| compound | symmetry | method | V/N [Å3/atom] |
|---|---|---|---|
| Ti2InGe | P4/mmm | GGA-PBEsol | 16.8 |
| TiMo3S2Se4Te2 | P3m1 | rev-vdW-DF2 | 21.0 |